Task: estimate the r²SCAN ΔSCF result for an In atom (neighbours O at 2.07, 2.08, 2.09 and 2.31 Å; H at 1.83 Å; nearest metal In at 3.28 Å; 1.83 Å from the defect) at an O vacancy holding one H (charge -1; as H on metal; the missing O was bonded to 3 In and 1 Ga; nearest metals Ga at 1.7 Å, In at 2.0 Å, In at 2.4 Å, In at 2.7 Å and In at 2.9 Å) in amorphous In-Ga oxide (In:Ga = 1:1) (remark: not checked against measurements; a learned potential made the glass; the structure isn't a minimum in HSE06; it may ionize in a larger cell; metals trap two of the electrons, and in HSE06 such forms are almost never as stable as charge +1; without the cell's charged background, about 0.2 eV higher per unit of positive charge).
Answer: XPS chemical shift ΔEb of the In 3d level relative to its mean in the defect-free film -0.13 eV

Q: What does HSE06 ΔSCF give for an In atom (bonded to 4 O at 2.15 to 2.27 Å and 1 In at 2.82 Å; 2.2 Å from the defect's centre; 1.3 Å into the bixbyite In2O3 from the interface) at an O vacancy (charge 0; 0.1 Å into the amorphous Al2O3 from the interface) in a stack of amorphous Al2O3 on cubic bixbyite In2O3(001) (remark: atoms' shifts narrowly missed their lab check; one small model of the interface; includes a wider rearrangement of the stack)?
A: The core-level In 3d binding-energy shift (relative to the mean line inside the bixbyite In2O3 without the defect) is -0.11 eV.

Task: estimate the HSE06 ΔSCF on r²SCAN geometries result for an In atom (with a share of the trapped electrons; neighbours O at 2.09, 2.12, 2.18 and 2.25 Å; nearest metal In at 2.94 Å; 1.93 Å from the defect) at an O vacancy with one H 2.8 Å away (charge -1; as H on metal; the missing O was bonded to 3 In; the metals nearest to the vacant site are In at 1.5 Å, In at 1.9 Å, In at 2.3 Å, In at 2.8 Å and In at 3.4 Å) in amorphous In-Zn mixed oxide with a molar In-to-Zn ratio of 5:1 (remark: not checked against measurements; a learned potential made the glass; metals trap two of the electrons, and in HSE06 such forms are almost never as stable as charge +1; without the cell's charged background, about 0.2 eV higher per unit of positive charge).
Answer: XPS chemical shift ΔEb of the In 3d level relative to its mean in the defect-free film -0.24 eV

Task: estimate the HSE06 ΔSCF on r²SCAN geometries result for the metal atom (of those within 4 Å) whose 1s level changes most at interstitial H (charge +1) in In-Ga-Zn oxide (amorphous, 3:1:2 metal atomic ratio) (remark: not checked against measurements; a learned potential made the glass; without the cell's charged background, about 0.2 eV higher per unit of positive charge; some sites aren't minima in HSE06; some sites include a lasting rearrangement of the glass).
Answer: min. ΔBE(In 3d) (11 In sites, vs. mean In BE of the defect-free film) -0.35 eV, highest In 3d core-level shift among 11 In sites, relative to the mean In 3d binding energy of the defect-free film 0.63 eV and mean In 3d core-level binding-energy shift over the 5 sites bonded to 5 O (relative to the In mean in the defect-free film) 0.18 eV

Q: What does LAK ΔSCF on r²SCAN geometries give for the metal atom (of those within 4 Å) whose 1s level changes most at interstitial H (charge +1) in amorphous In-Ga mixed oxide with a molar In-to-Ga ratio of 2:1 (remark: not checked against measurements; a learned potential made the glass; without the cell's charged background, about 0.2 eV higher per unit of positive charge; some sites include a lasting rearrangement of the glass)?
A: The In 3d ⟨ΔEb⟩ over 19 In sites (zero at the mean In binding energy of the film without defects) is 0.19 eV, the min. ΔBE(In 3d) (19 In sites, vs. mean In BE of the defect-free film) is -0.24 eV, the highest In 3d core-level shift among 19 In sites, relative to the mean In 3d binding energy of the defect-free film is 0.53 eV, the mean In 3d core-level binding-energy shift over the 5 sites bonded to 5 O (relative to the In mean in the defect-free film) is 0.20 eV and the mean In 3d core-level binding-energy shift over the 14 sites bonded to 6 O (relative to the In mean in the defect-free film) is 0.19 eV.

Task: estimate the LAK ΔSCF on r²SCAN geometries result for an In atom (neighbours O at 2.05, 2.08, 2.11, 2.13 and 2.33 Å; nearest metal Ga at 2.99 Å; 3.94 Å from the defect) at interstitial H (charge +1; as a hydroxyl; nearest metals In at 2.4 Å, In at 2.6 Å, In at 2.6 Å, In at 2.8 Å and In at 2.9 Å) in amorphous In-Ga mixed oxide with a molar In-to-Ga ratio of 3:1 (remark: not checked against measurements; a learned potential made the glass; without the cell's charged background, about 0.2 eV higher per unit of positive charge).
Answer: XPS chemical shift ΔEb of the In 3d level relative to its mean in the defect-free film 0.45 eV

Q: What does r²SCAN ΔSCF give for an In atom (with a share of the trapped electrons; neighbours O at 2.20, 2.23, 2.26 and 2.45 Å; nearest metal Zn at 2.65 Å; 3.23 Å from the defect) at interstitial H (charge -1; as a hydroxyl; nearest metals Zn at 2.5 Å, Zn at 2.6 Å, In at 2.8 Å, Ga at 3.0 Å and In at 3.2 Å) in In-Ga-Zn oxide (amorphous, 2:1:3 metal atomic ratio) (remark: not checked against measurements; a learned potential made the glass; it may ionize in a larger cell; metals trap two of the electrons, and in HSE06 such forms are almost never as stable as charge +1; includes a lasting rearrangement of the glass; without the cell's charged background, about 0.2 eV higher per unit of positive charge)?
A: The XPS chemical shift ΔEb of the In 3d level relative to its mean in the defect-free film is -0.63 eV.

Task: estimate the r²SCAN ΔSCF result for an In atom (with a share of the trapped electrons; neighbours O at 2.07, 2.16 and 2.23 Å; nearest metal Ga at 2.64 Å; 1.25 Å from the defect) at an O vacancy (charge 0; the missing O was bonded to 1 In, 1 Ga and 1 Zn; nearest metals In at 1.3 Å, Ga at 1.7 Å, Zn at 3.2 Å, In at 3.4 Å and Zn at 3.5 Å) in In-Ga-Zn oxide (amorphous, 1:2:1 metal atomic ratio) (remark: not checked against measurements; a learned potential made the glass; includes a lasting rearrangement of the glass).
Answer: XPS chemical shift ΔEb of the In 3d level relative to its mean in the defect-free film 0.23 eV

Task: estimate the HSE06 ΔSCF on r²SCAN geometries result for an In atom (with a share of the trapped electrons; neighbours O at 2.17, 2.22, 2.24, 2.31 and 2.31 Å; nearest metal Ga at 2.66 Å; 3.66 Å from the defect) at interstitial H (charge -1; as a hydroxyl; nearest metals Ga at 2.4 Å, Ga at 2.6 Å, Ga at 2.7 Å, Ga at 2.7 Å and Ga at 2.8 Å) in amorphous In-Ga oxide (In:Ga = 1:5) (remark: not checked against measurements; a learned potential made the glass; metals trap two of the electrons, and in HSE06 such forms are almost never as stable as charge +1; without the cell's charged background, about 0.2 eV higher per unit of positive charge).
Answer: XPS chemical shift ΔEb of the In 3d level relative to its mean in the defect-free film -0.36 eV

Q: What does r²SCAN ΔSCF give for an In atom (with a share of the trapped electrons; neighbours O at 2.14, 2.16, 2.19, 2.22 and 2.29 Å; nearest metal In at 2.86 Å; 2.12 Å from the defect) at an O vacancy (charge 0; the missing O was bonded to 4 In; nearest metals In at 1.9 Å, In at 2.1 Å, In at 2.3 Å, In at 2.8 Å and In at 3.9 Å) in non-crystalline In2O3 (remark: not checked against measurements; a learned potential made the glass; the structure isn't a minimum in HSE06; it may ionize in a larger cell)?
A: The XPS chemical shift ΔEb of the In 3d level relative to its mean in the defect-free film is -0.20 eV.

Task: estimate the HSE06 ΔSCF on r²SCAN geometries result for an In atom (with a share of the trapped electrons; neighbours O at 2.06, 2.14 and 2.16 Å; nearest metal Zn at 2.99 Å; 1.23 Å from the defect) at an O vacancy (charge 0; the missing O was bonded to 3 In and 1 Zn; nearest metals In at 1.2 Å, In at 2.2 Å, In at 2.4 Å, Zn at 2.6 Å and In at 3.6 Å) in amorphous In-Zn oxide (In:Zn = 2:1) (remark: not checked against measurements; a learned potential made the glass; it may ionize in a larger cell).
Answer: XPS chemical shift ΔEb of the In 3d level relative to its mean in the defect-free film -0.59 eV

Task: estimate the r²SCAN ΔSCF result for an In atom (with a share of the trapped electrons; neighbours O at 2.16, 2.18, 2.43 and 2.59 Å; nearest metal Ga at 2.75 Å; 1.73 Å from the defect) at an O vacancy with one H 4.0 Å away (charge -1; as H on metal; the missing O was bonded to 1 In, 1 Ga and 1 Zn; the metals nearest to the vacant site are Ga at 1.4 Å, In at 1.7 Å, Zn at 2.2 Å, Zn at 3.3 Å and In at 3.5 Å) in non-crystalline InGaZnO4 (remark: not checked against measurements; a learned potential made the glass; metals trap two of the electrons, and in HSE06 such forms are almost never as stable as charge +1; without the cell's charged background, about 0.2 eV higher per unit of positive charge).
Answer: XPS chemical shift ΔEb of the In 3d level relative to its mean in the defect-free film -0.12 eV

Task: estimate the PBEsol ΔSCF on HSE06 geometries result for an In atom (bonded to 5 O at 2.07 to 2.25 Å; 3.3 Å from the defect's centre; 0.6 Å into the amorphous InGaZn4O7 from the interface) at an O vacancy (charge 0; 2.0 Å into the amorphous InGaZn4O7 from the interface) in a stack of amorphous HfO2 on amorphous InGaZn4O7 (remark: atoms' shifts narrowly missed their lab check; one small model of the interface; includes a wider rearrangement of the stack; atoms move off their sites).
Answer: indium 3d binding energy minus its average over the interior of the amorphous InGaZn4O7 lacking the defect 0.31 eV, initial-state component of the In 3d binding-energy shift, referenced to the average peak position inside the pristine a-InGaZn4O7 0.36 eV and final-state term in ΔEB(In 3d), taking the interior mean of the defect-free amorphous InGaZn4O7 as zero -0.05 eV

Task: estimate the HSE06 ΔSCF on r²SCAN geometries result for an In atom (with a share of the trapped electrons; neighbours O at 2.13, 2.24, 2.25 and 2.31 Å; nearest metal Ga at 2.78 Å; 2.2 Å from the defect) at an O vacancy (charge 0; the missing O was bonded to 3 Ga; nearest metals Ga at 1.5 Å, In at 2.2 Å, Ga at 2.8 Å, Ga at 2.9 Å and Ga at 3.4 Å) in amorphous In-Ga oxide (In:Ga = 1:2) (remark: not checked against measurements; a learned potential made the glass).
Answer: XPS chemical shift ΔEb of the In 3d level relative to its mean in the defect-free film -0.58 eV

Task: estimate the LAK ΔSCF on r²SCAN geometries result for an In atom (with a share of the trapped electrons; neighbours O at 2.15, 2.16, 2.17 and 2.39 Å; nearest metal In at 2.96 Å; 2.18 Å from the defect) at an O vacancy holding one H (charge -1; as H on metal; the missing O was bonded to 3 In; nearest metals In at 1.8 Å, In at 2.2 Å, In at 2.2 Å, In at 2.9 Å and In at 3.6 Å) in amorphous In-Ga-Zn oxide (In:Ga:Zn = 10:1:1) (remark: not checked against measurements; a learned potential made the glass; it may ionize in a larger cell; metals trap two of the electrons, and in HSE06 such forms are almost never as stable as charge +1; without the cell's charged background, about 0.2 eV higher per unit of positive charge).
Answer: XPS chemical shift ΔEb of the In 3d level relative to its mean in the defect-free film -0.56 eV

Q: What does LAK ΔSCF on r²SCAN geometries give for an In atom (neighbours O at 2.10, 2.13, 2.13, 2.18, 2.27 and 2.31 Å; nearest metal Zn at 3.13 Å) in amorphous In-Ga-Zn oxide (In:Ga:Zn = 5:1:3) (defect-free, quenched sample 5) (remark: not checked against measurements; a learned potential made the glass)?
A: The XPS chemical shift ΔEb of the In 3d level relative to its mean in the defect-free film is -0.41 eV.

Q: What does HSE06 ΔSCF on r²SCAN geometries give for an In atom (with a share of the trapped electrons; neighbours O at 2.05, 2.11 and 2.18 Å; nearest metal Zn at 2.73 Å; 1.8 Å from the defect) at an O vacancy (charge 0; the missing O was bonded to 1 In and 3 Zn; nearest metals Zn at 1.7 Å, In at 1.8 Å, Zn at 2.1 Å, Zn at 2.2 Å and Zn at 3.2 Å) in amorphous In-Zn mixed oxide with a molar In-to-Zn ratio of 1:5 (remark: not checked against measurements; a learned potential made the glass; includes a lasting rearrangement of the glass)?
A: The XPS chemical shift ΔEb of the In 3d level relative to its mean in the defect-free film is 0.09 eV.

Q: What does HSE06 ΔSCF on r²SCAN geometries give for a vacant As site paired with a S dopant on an As site in CuAu-I ordered In0.5Ga0.5As (In and Ga in alternate (001) planes (the real alloy is mostly random), charge 0, atom: In with 1 Ga at 2.71 Å, 2 As at 2.79 to 2.80 Å and 1 In at 2.92 Å, part of the defect) (remark: such values missed their lab check, which had only other elements; one k-point can split like atoms by about 0.3 eV)?
A: The ΔBE(In 3d) vs. defect-free bulk is -0.20 eV.

Q: What does HSE06 ΔSCF on r²SCAN geometries give for an In atom (neighbours O at 2.04, 2.09, 2.17, 2.21 and 2.27 Å; nearest metal Ga at 3.09 Å) in In-Ga-Zn oxide (amorphous, 2:3:1 metal atomic ratio) (defect-free quenched configuration #6) (remark: not checked against measurements; a learned potential made the glass)?
A: The XPS chemical shift ΔEb of the In 3d level relative to its mean in the defect-free film is 0.01 eV.

Q: What does HSE06 ΔSCF on r²SCAN geometries give for an In atom (with a share of the trapped electrons; neighbours O at 2.10, 2.14 and 2.22 Å; nearest metal In at 2.98 Å; 3.08 Å from the defect) at interstitial H (charge -1; as a hydroxyl; nearest metals In at 2.6 Å, In at 2.6 Å, In at 2.6 Å, Ga at 2.7 Å and Zn at 2.9 Å) in In-Ga-Zn oxide (amorphous, 5:1:6 metal atomic ratio) (remark: not checked against measurements; a learned potential made the glass; it may ionize in a larger cell; metals trap two of the electrons, and in HSE06 such forms are almost never as stable as charge +1; includes a lasting rearrangement of the glass; without the cell's charged background, about 0.2 eV higher per unit of positive charge)?
A: The XPS chemical shift ΔEb of the In 3d level relative to its mean in the defect-free film is -0.70 eV.

Q: What does HSE06 ΔSCF on r²SCAN geometries give for an In atom (with a share of the trapped electrons; neighbours O at 2.16, 2.26, 2.27, 2.29 and 2.29 Å; nearest metal Zn at 3.13 Å; 1.96 Å from the defect) at an O vacancy (charge 0; the missing O was bonded to 3 In; nearest metals In at 2.0 Å, In at 2.3 Å, In at 2.6 Å, Zn at 3.2 Å and Zn at 3.3 Å) in amorphous In-Zn mixed oxide with a molar In-to-Zn ratio of 1:1 (remark: not checked against measurements; a learned potential made the glass; it may ionize in a larger cell)?
A: The XPS chemical shift ΔEb of the In 3d level relative to its mean in the defect-free film is -0.73 eV.

Q: What does r²SCAN ΔSCF give for an In atom (with a share of the trapped electrons; neighbours O at 2.15, 2.23, 2.23 and 2.33 Å; nearest metal Zn at 2.97 Å; 1.74 Å from the defect) at an O vacancy (charge 0; the missing O was bonded to 1 In, 1 Ga and 2 Zn; nearest metals In at 1.7 Å, Zn at 1.9 Å, Zn at 2.2 Å, Ga at 2.6 Å and In at 3.6 Å) in In-Ga-Zn oxide (amorphous, 3:2:1 metal atomic ratio) (remark: not checked against measurements; a learned potential made the glass; includes a lasting rearrangement of the glass)?
A: The XPS chemical shift ΔEb of the In 3d level relative to its mean in the defect-free film is -0.34 eV.

Q: What does r²SCAN ΔSCF give for an In atom (with a share of the trapped electrons; neighbours O at 2.08, 2.15, 2.24, 2.41 and 2.48 Å; nearest metal Ga at 2.58 Å; 1.77 Å from the defect) at an O vacancy with one H 4.2 Å away (charge -1; as H on metal; the missing O was bonded to 1 In and 3 Zn; the metals nearest to the vacant site are Ga at 1.5 Å, In at 1.8 Å, Zn at 2.5 Å, Zn at 2.6 Å and Zn at 3.3 Å) in In-Ga-Zn oxide (amorphous, 1:1:4 metal atomic ratio) (remark: not checked against measurements; a learned potential made the glass; metals trap two of the electrons, and in HSE06 such forms are almost never as stable as charge +1; without the cell's charged background, about 0.2 eV higher per unit of positive charge)?
A: The XPS chemical shift ΔEb of the In 3d level relative to its mean in the defect-free film is -0.53 eV.

Task: estimate the HSE06 ΔSCF result for an In atom (bonded to 5 O at 2.06 to 2.25 Å; 2.8 Å from the defect's centre; 0.3 Å into the amorphous SiO2 from the interface) at a Ga vacancy with added H (charge +2; spin moment 2 μB; 2.2 Å into the amorphous InGaZnO4 from the interface) in a stack of amorphous InGaZnO4 with an amorphous SiO2 overlayer (model #2) (remark: atoms' shifts narrowly missed their lab check; one small model of the interface; the mean of any spin-split line; includes a wider rearrangement of the stack; atoms move off their sites).
Answer: In 3d chemical shift relative to the same atom in the absence of the defect 1.11 eV

Task: estimate the LAK ΔSCF on r²SCAN geometries result for an In atom (with a share of the trapped electrons; neighbours O at 2.03, 2.10, 2.26 and 2.52 Å; nearest metal In at 2.85 Å; 1.89 Å from the defect) at an O vacancy (charge 0; the missing O was bonded to 4 In; nearest metals In at 1.8 Å, In at 1.9 Å, In at 2.3 Å, In at 2.8 Å and Zn at 3.8 Å) in In-Ga-Zn oxide (amorphous, 3:1:1 metal atomic ratio) (remark: not checked against measurements; a learned potential made the glass; the structure isn't a minimum in HSE06; includes a lasting rearrangement of the glass).
Answer: XPS chemical shift ΔEb of the In 3d level relative to its mean in the defect-free film -0.22 eV